At the level of a mean-field microkinetic model on r2SCAN+rVV10//rev-vdW-DF2 (worse than guessing on published processes), thermal ALD of Ni2Si on Ni-terminated δ-Ni2Si(100) (axes b < a < c) from NiCp2, then Si2H6 (doses: 10 Pa for 2 s then 100 Pa for 10 s, with 5 s purges) (remark: this model missed its lab check; the model has no sink for the precursor's carbon, so any that stays limits growth; saturation is unsure, as dense layers rebuild the surface; no growth of Ni2Si; that may be false, as this functional puts deposition too far uphill) shows a net Ni loading per cycle at T = 100 °C of 0.00 atoms/nm² and a net Si loading per cycle at T = 100 °C of 0.00 atoms/nm².
According to ωB97X-D3(BJ), the transition state of the gas-phase protolysis Sb(N(CH3)2)3 + CH3OH → Sb(N(CH3)2)2(CH3O) + HN(CH3)2 (reaction path with spin multiplicity 1) has an absolute value of the imaginary frequency of 935 1/cm and a Hirshfeld partial charge summed over the first reactant's atoms of 0.18 e.
At the r2SCAN level, diffusion of the Sc self-interstitial along the Σ3 (112)[1-10] symmetric tilt grain boundary in L12 Al3Sc (remark: not checked against measurements; a path might leave an antisite behind; may depend on the cell's width) shows a migration barrier E_m, [11-1] direction of 2.91 eV.
At the BEEF-vdW on rescaled rev-vdW-DF2 geometries level, the Zr_W defect 5.1 Å beneath the Si-terminated surface of tetragonal WSi2(112) (remark: the same calculation in rev-vdW-DF2 missed its lab check on pure metals) shows an E_sub (Zr replacing W, solid Zr and W as references) of 0.41 eV.
At the PBEsol on r2SCAN+rVV10 geometries level, a free-standing (-111) film of 6 cation layers cut from monoclinic (P21/c) ZrO2 (bare, doped with 1 Zn for Zr and 1 O vacancy per 44 Å² cell, dopants in the middle layers) (remark: not checked against measurements) shows an incorporation energy of Zn from wurtzite ZnO, with monoclinic ZrO2 as by-product of 2.096 eV per Zn and an absolute value of the change in the vacuum potential jump on dopant incorporation of 0.36 eV.
According to HSE06 on r2SCAN+rVV10 geometries, antipolar orthorhombic Pbca ZrO2 with a magnesium cation fraction of 6.25% and a compensating oxygen-vacancy concentration of 3.12% of O sites (coherent with the (001) plane of the polar phase at 0% biaxial strain, in its own most stable orientation, one SQS supercell (Zr30Mg2O62)) (remark: not checked against measurements) has a calculated E_g (counting any defect levels) of 5.24 eV.
At the PBEsol on HSE06 geometries level, an Os atom occupying an Al lattice site in AlN (charge -2, spin 3/2, about C3v symmetry, nucleus: N with 3 Al at 1.83 Å and 1 Os at 2.21 Å, 2.21 Å from the atom with the most spin, mean of 3 alike) shows an a_iso(¹⁴N) of 4.54 MHz, a nitrogen-14 anisotropic hyperfine parameter (A∥ − a)/2 of 0.80 MHz, a ¹⁴N nuclear quadrupole coupling constant of 1.26 MHz and a Voronoi atomic spin population ρ of 0.134 electrons.
At the DD-PBE0 on HSE06 geometries level, a Se atom occupying an O lattice site in beta-Ga2O3 (charge +3, spin 1/2, on the O site with 3 Ga at a mean 1.91 Å, about C1 symmetry, nucleus: O with 3 Ga at 1.87 to 2.00 Å, 2.57 Å from the atom with the most spin) (remark: this charge is never the stable one) shows a ¹⁷O A_iso of -48.3 MHz, an anisotropic part b of the ¹⁷O hyperfine interaction (A∥ = a_iso + 2b) of -23.9 MHz, a ¹⁷O NQCC of 3.60 MHz and a Voronoi atomic spin population ρ of 0.143 electrons.
According to TASK on r2SCAN+rVV10 geometries, a short-circuited MoSi2(110)/wurtzite Al0.86Sc0.14N(0001)/MoSi2(110) capacitor (8 cation planes thick, ordered alloy with zigzag chains of the rarer cation, tetragonal MoSi2 strained to fit the film, abrupt single-domain model) (remark: the same calculation in r2SCAN+rVV10 missed its lab check; the electrode is strained by up to 7.5%; an electrode reconstructed; includes any change in the interface's bonding) has a change in the interfacial barrier E_C − E_F on ferroelectric switching (P away from minus toward the electrode) of -0.29 eV.
According to HSE06, a W atom occupying a Sn lattice site in rutile SnO2 (P42/mnm, tetragonal) (charge +1, spin 1/2, about D2h symmetry, nucleus: W with 6 O at 1.95 to 1.99 Å, part of the defect and with the most spin) (remark: transition-metal guests' couplings missed their lab check; sensitive to the k-mesh; the orbital term is left out, and may be large; the isotropic part lacks core polarization; in a test radical the isotropic part was over 25% off the all-electron value) has an axial part b of the tungsten-183 hyperfine interaction (A∥ = a_iso + 2b) of -33.6 MHz.
According to PBEsol, O at the bcc W Σ17 (530)[001] symmetric tilt grain boundary (1 solute atom per 0.88 nm²) (remark: the same calculation in r2SCAN missed its lab check) has an E_seg,min (from a bulk W interstitial site, negative if bound) of -2.82 eV.
According to rev-vdW-DF2, an ordered monolayer of the carboxylic acid C7H5F9O2 (R-COOH → RCOO* + ½ H2, R = 1H,1H,2H,2H-perfluorohexyl) on bare Au(111) (2.29 molecules per nm², 1 per cell) (remark: not checked against measurements; without the herringbone reconstruction) has a grafting energy per molecule from the vapour onto the ungrafted surface (favourable when negative) of -0.15 eV, a SAM formation energy per area vs the unfunctionalized surface and gas-phase precursor (favorable when negative) of -0.3 eV/nm² and a bare-substrate work function of 5.48 eV.